Simulation summary

| compound | space group | method | remark | formation energy [eV/atom] |
|---|---|---|---|---|
| Hg₃MgS₃Te | #31 | r²SCAN-L | doubtful: it includes the strain energy of another functional's geometry | -0.45 |